Simulation summary

gaseous MoCl5(OSiMe3), name: pentachloro(trimethylsiloxo)molybdenum | binary-encounter-Bethe (BEB) theory on G0W0 levels//ωB97X-D3(BJ) (remark: not checked against measurements) | peak value of the total electron ionisation cross-section Q_ion: 36.9 Å² | electron energy E_max at peak ionization cross section: 70 eV
gaseous Pt(CO)2(NMe3), name: dicarbonyl(trimethylamine)platinum | binary-encounter-Bethe (BEB) theory on G0W0 levels//ωB97X-D3(BJ) (remark: not checked against measurements) | peak value of the total electron ionisation cross-section Q_ion: 25.4 Å² | electron energy E_max at peak ionization cross section: 78 eV
gaseous AsN, name: arsenic mononitride | binary-encounter-Bethe (BEB) theory on G0W0 levels//ωB97X-D3(BJ) (remark: this method missed its lab check) | peak value of the total electron ionisation cross-section Q_ion: 5.49 Å²
gaseous Al(SiH3), name: (silyl)aluminium | binary-encounter-Bethe (BEB) theory on Hartree-Fock orbitals with an ωB97M-V threshold (remark: this method missed its lab check) | peak value of the total electron ionisation cross-section Q_ion: 9.29 Å²
gaseous SnH3F, name: fluorotrihydridotin | binary-encounter-Bethe (BEB) theory on G0W0 levels//ωB97X-D3(BJ) (remark: this method missed its lab check) | peak value of the total electron ionisation cross-section Q_ion: 5.83 Å²
gaseous V(O)Me2, name: dimethyloxovanadium | binary-encounter-Bethe (BEB) theory on G0W0 levels//ωB97X-D3(BJ) (remark: not checked against measurements) | peak value of the total electron ionisation cross-section Q_ion: 12.2 Å² | electron energy E_max at peak ionization cross section: 78 eV
gaseous SnCl(NH2)2, name: diamidochlorotin | binary-encounter-Bethe (BEB) theory on Hartree-Fock orbitals with an ωB97M-V threshold (remark: this method missed its lab check) | peak value of the total electron ionisation cross-section Q_ion: 11.9 Å²
gaseous Mo(CO)(N2), name: carbonyl(dinitrogen)molybdenum | binary-encounter-Bethe (BEB) theory on G0W0 levels//ωB97X-D3(BJ) (remark: not checked against measurements; a ground state's spin is unsure) | peak value of the total electron ionisation cross-section Q_ion: 13.8 Å² | electron energy E_max at peak ionization cross section: 73 eV